Simulation summary

| formula | case | method | remark | NQCC C_Q for ¹⁷O [MHz] |
|---|---|---|---|---|
| melt-quenched amorphous InGaZnO4 (quench rate 270 K/ps) | O atom (bonded to 2 In and 1 Ga; 3.13 Å from the defect) at an O vacancy (charge 0; the missing O was bonded to 2 In and 1 Ga; nearest metals Ga at 1.7 Å, In at 2.0 Å, In at 2.5 Å, Zn at 2.9 Å and In at 3.0 Å) | HSE06 on r²SCAN geometries | such values missed their lab check; a learned potential made the glass | 4.61 |